First-principles data

* tetragonal Sr$_{4}$ZnCd (P4/nmm, no. 129), using the Ba$_{4}$ZnCd cell parameters: DFT (r2SCAN) electronic DOS in a window of about ±0.4 eV centered on the Fermi energy 0.882 states/eV per atom
* hexagonal HfPd$_{6}$Ge$_{6}$ (P6/mmm, no. 191): DFT (r2SCAN) electronic DOS in a window of about ±0.4 eV centered on the Fermi energy 0.465 states/eV per atom
* cubic CrGa (Pm-3m, no. 221), uniaxially strained by +1.6% along [111]: DFT (PBEsol) electronic DOS in a window of about ±0.4 eV centered on the Fermi energy 0.895 states/eV per atom, maximum local spin moment 2.619 μ_B, strain-induced change in total energy 1.626 meV/atom, tension-positive uniaxial stress 2.574 GPa
* monoclinic Pt$_{6}$TeSe$_{7}$ (Cm, no. 8): hybrid DFT (HSE06) electronic DOS in a window of about ±0.4 eV centered on the Fermi energy 0.265 states/eV per atom
* ZrNbW4Cr2N4 (I4mm), +2.4% uniaxial strain along [001]: DFT (r2SCAN) electronic DOS in a window of about ±0.4 eV centered on the Fermi energy 0.359 states/eV per atom, tension-positive uniaxial stress 9.220 GPa
* orthorhombic TaNbSe (Imma, no. 74): r2SCAN+D3(BJ) electronic DOS in a window of about ±0.4 eV centered on the Fermi energy 0.545 states/eV per atom, total energy with respect to the P4mm configuration with 54% unlike-atom pairs 1.113 meV/atom
* Ti6NbAl5 (P2/m), at 16 GPa: LAK electronic DOS in a window of about ±0.4 eV centered on the Fermi energy 0.661 states/eV per atom
* tetragonal SrMg$_{2}$Pt$_{4}$Si$_{4}$ (I-42m, no. 121), external pressure of 5 GPa: MS2 electronic DOS in a window of about ±0.4 eV centered on the Fermi energy 0.274 states/eV per atom
* CdGeTeO6 (P-31m), -1.5% biaxial strain in the (0001) plane: mBEEF electronic DOS in a window of about ±0.4 eV centered on the Fermi energy 0.546 states/eV per atom
* monoclinic CrZrN$_{2}$ (C2/m, no. 12), uud state: WC electronic DOS in a window of about ±0.4 eV centered on the Fermi energy 0.463 states/eV per atom, spin polarisation near the Fermi level 2.34 %, maximum local spin moment 1.890 μ_B, magnetic energy difference ΔE vs. the FM-start calculation 122.0 meV per Cr atom
* monoclinic Mo$_{3}$PtS$_{7}$Te (Pm, no. 6), uniaxially strained by -2.4% along [100]: rev-vdW-DF2 (remark: doubtful: the average over energy may be far from the value at the Fermi level itself, and can even change the other way) electronic DOS in a window of about ±0.4 eV centered on the Fermi energy 0.162 states/eV per atom
* tetragonal Sr$_{3}$Ru$_{2}$O$_{7}$ (I4/mmm, no. 139), biaxially strained by -0.8% in the (001) plane: DFT (PBEsol) electronic DOS in a window of about ±0.4 eV centered on the Fermi energy 0.574 states/eV per atom, spin polarisation near the Fermi level -0.61 %, maximum local spin moment 0.699 μ_B
* orthorhombic HgVS$_{2}$ (Pmc2$_{1}$, no. 26), ferromagnetic: HSE06+D3(BJ) electronic DOS in a window of about ±0.4 eV centered on the Fermi energy 0.173 states/eV per atom, spin polarisation near the Fermi level 47.65 %, maximum local spin moment 1.341 μ_B
* monoclinic ScVTa$_{2}$O$_{8}$ (P2, no. 3): DFT-LDA electronic DOS in a window of about ±0.4 eV centered on the Fermi energy 0.313 states/eV per atom, spin polarisation near the Fermi level 99.94 %, maximum local spin moment 1.701 μ_B
* cubic CmPd$_{3}$ (Pm-3m, no. 221): hybrid DFT (HSE06) electronic DOS in a window of about ±0.4 eV centered on the Fermi energy 0.230 states/eV per atom, maximum local spin moment 6.802 μ_B
* monoclinic AgTe$_{2}$O$_{5}$ (C2/c, no. 15), biaxially strained by -0.8% in the (001) plane: rev-vdW-DF2 electronic DOS in a window of about ±0.4 eV centered on the Fermi energy 0.247 states/eV per atom, strain-induced change in total energy 0.776 meV/atom, average in-plane stress (tensile positive) -0.917 GPa
* orthorhombic RhNiTi$_{2}$Al$_{4}$ (Imm2, no. 44): DFT (PBEsol) electronic DOS in a window of about ±0.4 eV centered on the Fermi energy 0.694 states/eV per atom, G$_{VRH}$ 48.70 GPa, polycrystalline Young's modulus (Hill) 131.1 GPa, Hill-averaged Poisson ratio 0.346, polycrystalline longitudinal elastic wave velocity v$_{l}$ 6.220 km/s, isotropic aggregate V$_{S}$ 3.020 km/s
* orthorhombic Ba$_{2}$CoCuN$_{2}$ (Pmmm, no. 47): hybrid DFT (HSE06) electronic DOS in a window of about ±0.4 eV centered on the Fermi energy 0.155 states/eV per atom, maximum local spin moment 1.785 μ_B
* monoclinic Ti$_{2}$AsPSe$_{8}$ (C2/m, no. 12), biaxially strained by -1.2% in the (001) plane: HSE06+D3(BJ) electronic DOS in a window of about ±0.4 eV centered on the Fermi energy 0.259 states/eV per atom
* orthorhombic TaW$_{2}$MoSe$_{8}$ (Imm2, no. 44): rev-vdW-DF2 electronic DOS in a window of about ±0.4 eV centered on the Fermi energy 0.344 states/eV per atom
* Ni5AuIn9 (P31m): BEEF-vdW electronic DOS in a window of about ±0.4 eV centered on the Fermi energy 0.304 states/eV per atom
* tetragonal WMnFeGa (P-42m, no. 111): DFT-LDA electronic DOS in a window of about ±0.4 eV centered on the Fermi energy 0.610 states/eV per atom
* monoclinic Hf$_{4}$ZrS$_{8}$Te$_{2}$ (C2/m, no. 12), external pressure of 1 GPa: r2SCAN+D3(BJ) electronic DOS in a window of about ±0.4 eV centered on the Fermi energy 0.148 states/eV per atom
* monoclinic RuCu$_{11}$ (C2/m, no. 12): DFT (r2SCAN) electronic DOS in a window of about ±0.4 eV centered on the Fermi energy 0.446 states/eV per atom, G$_{VRH}$ 55.70 GPa, polycrystalline Young's modulus (Hill) 150.9 GPa, Hill-averaged Poisson ratio 0.355, polycrystalline longitudinal elastic wave velocity v$_{l}$ 5.111 km/s, isotropic aggregate V$_{S}$ 2.424 km/s
* monoclinic CrTaN$_{2}$ (Cm, no. 8): vdW-DF-cx electronic DOS in a window of about ±0.4 eV centered on the Fermi energy 0.286 states/eV per atom, maximum local spin moment 2.156 μ_B
* rhombohedral Pt$_{3}$PdSe$_{8}$ (R-3m, no. 166): DFT (r2SCAN) electronic DOS in a window of about ±0.4 eV centered on the Fermi energy 0.132 states/eV per atom
* orthorhombic Nb$_{11}$W (Immm, no. 71), external pressure of 5 GPa: DFT (PBEsol) electronic DOS in a window of about ±0.4 eV centered on the Fermi energy 1.268 states/eV per atom
* orthorhombic WRu$_{6}$Ti$_{5}$ (Cmmm, no. 65): DFT (r2SCAN) electronic DOS in a window of about ±0.4 eV centered on the Fermi energy 0.674 states/eV per atom, G$_{VRH}$ 115.8 GPa, polycrystalline Young's modulus (Hill) 300.1 GPa, Hill-averaged Poisson ratio 0.295, polycrystalline longitudinal elastic wave velocity v$_{l}$ 6.364 km/s, isotropic aggregate V$_{S}$ 3.430 km/s
* triclinic YAl$_{2}$Hf$_{3}$C$_{5}$N (P1, no. 1): DFT (PBEsol) electronic DOS in a window of about ±0.4 eV centered on the Fermi energy 0.413 states/eV per atom
* tetragonal Sr$_{3}$ZrFe$_{2}$O$_{9}$ (P4/mmm, no. 123): TM electronic DOS in a window of about ±0.4 eV centered on the Fermi energy 0.229 states/eV per atom, spin polarisation near the Fermi level -34.33 %, maximum local spin moment 2.937 μ_B
* Ge2BiO3 (C2/m): rev-vdW-DF2 electronic DOS in a window of about ±0.4 eV centered on the Fermi energy 0.218 states/eV per atom
* Hf2V2SSe7 (P3m1): rev-vdW-DF2 (remark: doubtful: the cell isn't fully relaxed) electronic DOS in a window of about ±0.4 eV centered on the Fermi energy 0.436 states/eV per atom, spin polarisation near the Fermi level -15.19 %, maximum local spin moment 0.972 μ_B